Relaxed structures from a DFT study of interstitial H near the interface of HfO2/SiO2 on Si0.75Ge0.25(001) strained to Si

They can include metastable forms and reference structures, such as a clean host or a free molecule. Learned potentials proposed many of the starting structures, and made any amorphous part.

A periodic cell (Ge44H9Hf66O260Si200, charge -1), relaxed in HSE06:
579
Lattice="10.8885 10.8885 0 -10.8885 10.8885 0 1.0626 -0.3853 38.1647" pbc="T T T"
O -8.077 13.677 0.094
O 2.848 13.651 0.094
O -2.561 19.017 0.147
O -2.596 8.135 0.151
Si -1.442 9.268 0.225
Si -6.859 14.75 0.239
Si 4.047 14.753 0.242
Si -1.396 20.15 0.218
Si 1.988 7.071 0.311
Si 4.069 9.389 0.296
Si 1.601 12.637 0.343
Si 2.028 17.942 0.27
Si 1.543 1.793 0.365
Si -3.673 17.87 0.418
Si -1.802 3.614 0.508
Si -3.806 7.078 0.454
Si -3.391 12.672 0.516
Si 7.494 12.695 0.51
Si -1.75 14.439 0.507
Si 0.229 8.138 1.516
Ge -5.511 8.383 1.488
Ge -8.068 10.956 1.477
Si 0.274 19.015 1.496
Si 3.059 5.51 1.649
Ge 5.595 8.185 1.642
Ge 2.826 10.943 1.56
Si 8.522 10.941 1.639
Si -5.217 13.659 1.613
Si 5.675 13.662 1.633
Ge -2.656 5.441 1.725
Si -2.402 10.917 1.673
Ge -2.574 16.268 1.742
Si 3.111 16.423 1.65
Ge 0.017 2.821 1.774
Ge 0.073 13.648 1.78
Si -9.321 9.509 2.936
Ge -3.911 9.527 2.937
Si -6.573 12.213 2.9
Si 4.297 12.258 2.946
Ge 1.555 4.215 3.013
Si -1.091 6.771 2.958
Si 1.511 9.521 2.976
Ge 7.027 9.618 2.976
Ge 1.576 15.119 2.984
Si -1.057 17.668 2.951
Si -3.969 4.094 3.148
Si -6.453 6.848 3.062
Si 4.337 6.804 3.111
Si -3.975 14.976 3.134
Si -1.108 1.297 3.17
Si -1.121 12.172 3.172
Si -7.935 8.173 4.335
Ge -2.478 8.157 4.345
Ge -7.941 13.588 4.322
Ge -2.47 19.038 4.336
Si -2.537 2.708 4.423
Si 0.195 5.508 4.441
Si 2.91 8.201 4.37
Si -10.598 10.832 4.436
Si -5.249 10.899 4.353
Si 5.616 10.93 4.38
Si -2.539 13.598 4.422
Ge 2.936 13.629 4.354
Si 0.212 16.392 4.435
Si -5.241 5.474 4.514
Si 0.258 10.842 4.478
Si -5.237 16.357 4.512
Si -6.597 9.541 5.748
Si -3.914 12.245 5.735
Si 1.586 17.749 5.731
Si -1.124 20.406 5.747
Si -1.153 4.089 5.778
Si 4.259 4.085 5.761
Si -3.836 6.821 5.816
Si 7.049 6.827 5.813
Si 1.564 6.855 5.75
Si -1.142 9.508 5.773
Si 4.286 9.546 5.765
Si -9.289 12.244 5.787
Si 1.593 12.257 5.797
Si 6.981 12.256 5.75
Si -1.151 14.982 5.77
Si 4.268 14.993 5.779
Si 0.219 2.723 7.145
Ge 2.908 5.468 7.14
Ge -2.53 10.887 7.124
Ge 8.37 10.883 7.116
Ge -5.27 13.6 7.131
Ge 5.614 13.604 7.143
Ge 2.908 16.367 7.149
Si -2.476 5.467 7.171
Si -5.224 8.191 7.151
Ge 0.189 8.15 7.175
Si 5.663 8.191 7.156
Si -7.913 10.92 7.152
Si 2.968 10.931 7.163
Si 0.212 13.62 7.153
Si -2.475 16.357 7.164
Ge 0.195 19.034 7.154
Si -1.143 1.362 8.508
Ge -3.887 4.117 8.538
Si 1.546 4.098 8.535
Si -6.564 6.815 8.526
Si 4.322 6.807 8.523
Si -3.878 9.532 8.549
Si 7.017 9.533 8.546
Ge -9.314 9.567 8.533
Ge 1.576 9.569 8.543
Si -1.149 12.253 8.511
Ge -3.889 15.005 8.53
Si 1.545 14.994 8.537
Si -1.159 6.793 8.593
Si -6.592 12.253 8.573
Si 4.298 12.255 8.582
Si -1.156 17.687 8.583
Si 2.951 2.787 9.888
Si 0.213 5.44 9.941
Si -5.258 5.468 9.936
Si 5.631 5.465 9.934
Ge -7.918 8.168 9.943
Si -2.526 8.181 9.932
Ge 2.974 8.166 9.943
Si 8.366 8.18 9.929
Si -5.194 10.911 9.924
Si 0.148 10.892 9.904
Si 5.698 10.909 9.925
Si 11.039 10.888 9.9
Ge -2.526 13.582 9.939
Ge 8.366 13.578 9.939
Si 2.948 13.68 9.892
Si 0.211 16.334 9.94
Si 1.555 1.392 11.118
Si 1.553 12.283 11.12
Si -1.18 4.106 11.273
Si 4.308 4.109 11.344
Si -3.904 6.829 11.27
Si 1.567 6.801 11.317
Si 6.986 6.828 11.267
Si -1.192 9.542 11.34
Si 9.698 9.541 11.339
Si -6.51 9.554 11.275
Si 4.383 9.55 11.276
Si -1.182 14.999 11.272
Si 4.308 15 11.346
Si 1.566 17.692 11.317
Si -3.885 12.227 11.387
Si 7.006 12.225 11.388
Ge 0.174 2.652 12.536
Ge -7.93 10.988 12.494
Ge 2.96 10.987 12.491
Ge 0.172 13.544 12.537
Ge -2.557 5.471 12.674
Si 2.98 5.53 12.697
Ge -5.2 8.186 12.74
Si 0.208 8.175 12.668
Ge 5.691 8.184 12.741
Si 5.661 13.617 12.75
Ge -2.558 16.361 12.675
Si 2.979 16.421 12.697
Si 0.207 19.064 12.669
Si -2.549 10.859 12.791
Si 8.34 10.858 12.791
Si -5.228 13.617 12.751
Ge 1.566 4.071 13.876
Si -9.244 9.588 13.862
Si 1.645 9.588 13.859
Ge 1.565 14.961 13.877
Si -1.15 6.844 14.06
Si -6.603 12.218 14.06
Si -1.119 12.201 14.055
Si 4.286 12.217 14.058
Si 9.77 12.2 14.055
Si -3.906 14.99 14.142
Si 6.983 14.989 14.142
Si -1.151 17.734 14.061
Si -6.651 6.912 14.179
Si 4.239 6.91 14.179
Ge -3.851 9.516 14.339
Ge 7.039 9.515 14.34
Si 2.637 2.494 15.223
Si 0.018 5.204 15.213
Si 2.638 13.383 15.222
Si 0.017 16.094 15.214
Si 0.549 0.171 15.286
Si -2.184 2.963 15.305
Si -7.631 8.77 15.338
Si 3.258 8.77 15.336
Si 0.549 11.059 15.283
Si -2.185 13.853 15.305
Si -5.042 5.754 15.44
Si 5.846 5.754 15.441
Si -5.832 10.418 15.379
Si 5.056 10.418 15.377
Si -2.634 7.823 15.621
Si 8.254 7.822 15.622
O 1.564 1.372 15.728
O 1.564 12.26 15.726
O -1.082 4.096 15.777
O -1.083 14.986 15.778
O -3.82 6.74 15.886
O 7.068 6.74 15.888
H 0.773 5.811 16.329
H 0.771 16.702 16.33
O 3.058 3.285 16.577
O -2.728 13.091 16.647
O 8.162 13.089 16.647
O 3.059 14.171 16.577
O 0.308 10.242 16.691
O 0.307 21.131 16.694
O 2.482 8.653 16.813
H -5.593 10.845 16.788
H 5.295 10.844 16.786
O 2.482 19.542 16.814
O 5.133 5.386 16.862
O 5.133 16.276 16.861
O -1.985 8.063 17.118
O -1.985 18.951 17.119
Si 1.282 9.364 17.663
Si 1.282 20.252 17.665
Si 2.588 3.376 18.117
Si 7.862 13.598 18.15
Si 2.588 14.264 18.116
O -4.419 14.419 18.073
O 6.469 14.419 18.069
O 1.069 3.98 18.235
O -0.842 5.912 18.173
Si -3.027 13.598 18.151
O 1.07 14.868 18.234
O -0.843 16.801 18.174
Si 5.315 4.64 18.271
Si 5.315 15.529 18.27
Si -1.092 7.5 18.356
O 0.337 8.253 18.365
Si -1.092 18.389 18.357
O 0.338 19.141 18.366
O -1.665 3.472 18.633
O -1.664 14.359 18.633
O 3.824 4.214 18.78
Si -0.386 4.485 18.805
O -8.927 10.265 18.826
O 1.962 10.265 18.825
O -8.223 12.794 18.755
O 2.665 12.795 18.756
O 3.825 15.102 18.778
Si -0.386 15.373 18.805
O -3.409 12.375 19.111
O 7.478 12.376 19.112
O -4.948 5.564 19.447
O 5.939 5.565 19.448
Si -8.835 11.639 19.679
Si 2.053 11.638 19.679
O -1.864 7.75 19.79
O -1.864 18.638 19.791
O 0.547 1.25 20.05
O 0.546 12.137 20.049
O -4.234 10.073 20.135
O 6.655 10.073 20.135
O -0.179 4.707 20.38
Si -3.366 11.432 20.407
Si 7.523 11.432 20.407
O -0.178 15.594 20.38
O -1.777 11.133 20.624
O 9.112 11.134 20.623
Si -4.518 5.183 20.963
O -7.977 11.461 21.029
O 2.911 11.459 21.029
Si -4.519 16.072 20.963
Si -0.509 1.021 21.222
Si -0.51 11.908 21.222
O -3.079 15.417 21.249
O -3.079 4.528 21.25
Si -1.698 7.981 21.387
Si -1.698 18.87 21.388
Hf -4.902 8.792 21.456
Hf 5.987 8.792 21.456
O -5.626 15.051 21.597
O 5.262 15.051 21.596
O -4.525 6.655 21.664
O 6.363 6.655 21.665
O 3.234 5.761 21.835
O -0.542 8.939 21.788
O -3.838 12.1 21.791
O 7.052 12.1 21.792
O 3.232 16.649 21.834
O -0.543 19.829 21.789
Hf -1.188 4.456 21.989
O -6.746 8.227 22.04
O 4.144 8.227 22.043
Hf -1.188 15.343 21.989
O -0.865 2.405 22.062
O -0.866 13.293 22.062
O -1.583 6.567 22.23
O -3.048 8.551 22.198
O 7.84 8.55 22.199
O -1.583 17.455 22.23
O 2.84 3.147 22.334
O 1.548 7.706 22.318
O 2.84 14.036 22.334
O 1.548 18.596 22.317
Si 3.873 4.37 22.358
Si 3.872 15.259 22.357
O 0.149 0.275 22.502
Si 3.007 7.19 22.537
O 0.149 11.162 22.502
Si 3.007 18.079 22.535
O -5.482 10.253 22.739
O 5.408 10.252 22.739
Hf -7.766 11.924 22.938
Hf 3.122 11.923 22.938
O 0.376 4.801 23.314
Hf 0.69 9.234 23.3
O 0.375 15.689 23.313
Hf 0.69 20.123 23.299
O -8.301 9.958 23.449
O 2.587 9.957 23.448
Hf -3.322 6.63 23.487
Hf -3.323 17.518 23.487
Hf -4.321 11.735 23.683
Hf 6.568 11.735 23.684
O -6.011 12.821 23.735
O 4.878 12.82 23.735
O 1.574 1.82 23.886
O 1.573 12.707 23.884
O 3.828 4.601 24.012
O -4.43 5.006 23.989
O 3.828 15.49 24.011
O -4.431 15.894 23.989
Hf -0.462 1.541 24.117
O -2.046 4.862 24.109
Hf -0.463 12.429 24.117
O -2.047 15.75 24.109
O 3.34 7.211 24.209
O -5.019 7.605 24.208
O 5.87 7.604 24.211
O -2.494 12.868 24.164
O 8.395 12.869 24.164
O 3.34 18.101 24.207
Hf 1.832 3.829 24.342
Hf -6.453 9.193 24.292
Hf 4.436 9.192 24.292
Hf 1.832 14.717 24.34
O 0.562 7.825 24.828
O 0.562 18.714 24.827
Hf -0.477 6.03 24.895
O -2.174 7.435 24.945
O -0.259 10.608 24.9
O 10.631 10.61 24.901
Hf -0.477 16.918 24.893
O -2.174 18.323 24.945
O -4.678 10.153 25.055
O 6.21 10.154 25.056
Hf 5.03 5.915 25.156
O -7.186 11.216 25.234
O 3.701 11.216 25.232
Hf -3.403 14.493 25.179
Hf 7.486 14.493 25.18
Hf 5.031 16.803 25.153
O 0.105 3.061 25.424
O 0.104 13.949 25.423
O 1.364 5.481 25.62
O 1.364 16.37 25.617
O -4.326 12.563 25.687
O 6.563 12.564 25.687
Hf -6.364 13.071 25.873
Hf 4.526 13.071 25.87
O 2.703 3.004 26.056
O 2.703 13.891 26.052
O -5.317 14.892 26.093
O 5.572 14.892 26.092
Hf 2.146 7.312 26.178
O -7.191 8.771 26.19
O 3.699 8.771 26.19
Hf 2.146 18.201 26.175
O -4.203 6.265 26.493
O 6.687 6.263 26.492
O 3.743 6.021 26.673
O -2.291 9.76 26.684
O 8.598 9.763 26.684
O 3.742 16.91 26.668
O -1.113 5.993 26.77
O -1.113 16.88 26.768
Hf -2.598 7.574 26.948
Hf 8.291 7.575 26.946
Hf -4.073 10.64 26.918
Hf 6.815 10.64 26.919
O 1.449 0.768 27.022
O 1.272 9.115 27.038
Hf -0.371 10.42 26.956
Hf 10.517 10.423 26.957
O 1.447 11.655 27.018
O 1.272 20.005 27.038
O -2.915 3.75 27.074
Hf -7.879 10.464 27.081
Hf 3.009 10.465 27.078
O -2.915 14.637 27.073
O -0.968 1.451 27.209
O -0.971 12.337 27.206
Hf 0.927 2.705 27.328
Hf 0.926 13.592 27.326
O -6.205 11.78 27.511
O 4.685 11.78 27.509
O -4.399 8.824 27.729
O 6.495 8.818 27.725
Hf -4.387 4.915 28.064
Hf -4.388 15.8 28.062
O 1.935 6.897 28.232
O -0.924 7.929 28.184
O 1.935 17.785 28.228
O -0.924 18.816 28.182
O -3.64 12.023 28.345
O 7.252 12.025 28.343
O -0.512 3.91 28.363
O -0.513 14.796 28.361
O 2.231 3.779 28.484
Hf -2.027 13.379 28.545
Hf 8.864 13.383 28.549
O 2.233 14.665 28.477
O -5.99 14.564 28.631
O 4.901 14.565 28.63
Hf 3.37 5.46 28.66
O -2.874 6.172 28.707
Hf 3.369 16.349 28.654
O -2.874 17.058 28.707
Hf -0.942 5.852 28.916
Hf -0.942 16.739 28.912
O -5.684 6.394 29.008
O 5.209 6.391 29.009
O -8.124 9.713 29.042
O 2.762 9.714 29.04
O -0.276 10.322 29.032
O 10.612 10.321 29.033
Hf 0.821 8.503 29.145
Hf 0.823 19.392 29.141
Hf -5.306 12.762 29.371
Hf 5.589 12.767 29.368
O 0.909 1.862 29.521
O 0.911 12.749 29.515
Hf -5.14 8.334 29.559
Hf 5.76 8.329 29.557
O -3.6 14.348 29.572
O 7.29 14.351 29.573
O -5.497 10.488 29.822
O 5.4 10.481 29.811
O -7.174 12.394 30.058
O 3.722 12.391 30.054
O 0.169 6.928 30.273
O 0.169 17.816 30.269
Hf 2.34 2.966 30.371
O -1.629 12.753 30.428
O 9.259 12.754 30.432
Hf 2.346 13.851 30.363
O 2.883 5.097 30.54
O -3.529 8.207 30.538
O 7.372 8.209 30.537
O 2.883 15.983 30.532
Hf -7.293 10.365 30.699
Hf 3.606 10.363 30.688
Hf -0.006 11.366 30.747
Hf 10.883 11.365 30.749
O -1.356 4.648 30.91
O -1.355 15.529 30.912
O 0.885 9.35 31.049
O 0.892 20.237 31.046
O -6.489 8.484 31.066
O 4.406 8.478 31.058
O -5.05 13.381 31.406
O 5.846 13.377 31.404
Hf -2.971 14.123 31.565
Hf 7.919 14.126 31.572
O 1.933 0.835 31.766
O 1.045 3.68 31.827
O 1.936 11.727 31.758
O 1.054 14.564 31.819
Si -0.322 4.493 32.131
Si -3.189 8.397 32.105
Si 7.708 8.399 32.104
Si -0.314 15.372 32.128
O 3.494 3.378 32.227
O 3.503 14.265 32.216
O -3.824 15.805 32.247
O -3.827 4.916 32.252
O -1.729 7.834 32.35
Hf 0.259 7.861 32.318
Hf 0.268 18.743 32.311
O 2.388 7.206 32.422
O -1.021 10.978 32.436
O 9.87 10.976 32.439
O 2.39 18.092 32.419
O -1.721 18.726 32.356
O -3.43 9.941 32.482
O 7.46 9.943 32.483
Hf 2.502 5.179 32.627
Hf 2.513 16.066 32.618
Si -6.074 13.477 32.678
Si 4.821 13.477 32.674
O 0.343 5.806 32.777
O -3.087 12.582 32.784
O 7.806 12.583 32.79
O 0.345 16.689 32.77
O -4.395 7.581 32.92
O 6.503 7.582 32.917
O -7.697 9.83 32.875
O 3.2 9.831 32.857
O -6.653 11.993 33.026
O 4.242 11.994 33.024
O 4.726 5.948 33.108
Hf -6.847 7.943 33.142
Hf 4.044 7.944 33.131
Si -2.489 11.126 33.089
Si 8.403 11.126 33.092
Si 2.733 11.354 33.15
O 4.719 16.83 33.097
O -1.146 3.595 33.234
Si -8.164 11.354 33.164
O -1.126 14.462 33.232
Si -4.522 5.932 33.264
Si 6.373 5.934 33.258
O -5.471 14.183 34.013
O 5.419 14.185 34.011
O 0.273 8.708 34.103
O 0.297 19.586 34.099
O 1.897 0.792 34.47
O 1.912 11.663 34.463
O 2.438 5.2 34.582
O 2.42 16.049 34.571
O -3.726 5.839 34.678
O -2.638 10.946 34.708
O 8.255 10.942 34.711
O -3.706 16.724 34.667
Si -0.93 3.437 34.901
Si -0.914 14.304 34.897
O 3.404 7.607 34.98
O 3.406 18.441 34.977
O 0.604 2.899 35.214
O 0.611 13.753 35.233
O -1.299 4.902 35.449
O -1.649 7.453 35.408
O -2.107 13.373 35.416
O 8.781 13.372 35.415
O -1.267 15.781 35.431
O -1.628 18.336 35.404
O 3.471 2.523 35.485
Si -0.157 8.124 35.54
O 3.48 13.404 35.484
Si -5.793 13.664 35.545
Si 5.104 13.661 35.543
Si -0.131 19.003 35.534
Si 1.931 1.966 35.603
Si 2.428 6.446 35.609
Si 1.949 12.83 35.6
Si -2.405 16.935 35.63
Si 2.427 17.285 35.611
Si -2.437 6.06 35.662
Si -3.093 12.113 35.728
Si 7.797 12.113 35.725
O -4.703 12.443 35.67
O 6.185 12.432 35.656
O 0.919 6.966 35.869
O 0.928 17.836 35.876
H -7.138 10 36.648
O -0.089 9.188 36.79
O 5.442 14.647 36.792
O -5.459 14.656 36.794
O -0.068 20.07 36.782
O 1.812 1.309 37.067
O 2.829 5.879 37.076
O -3.058 6.01 37.148
O 1.868 12.133 37.054
O 2.815 16.692 37.073
O -3.02 16.87 37.126
H -4.907 9.501 37.209
O -2.768 11.655 37.226
O 8.107 11.661 37.23
H -0.225 3.613 37.345
H 5.779 9.575 37.25
H -0.205 14.488 37.348
Si -6.289 9.389 37.726
O -6.873 7.871 37.863
O 4.017 7.909 37.988
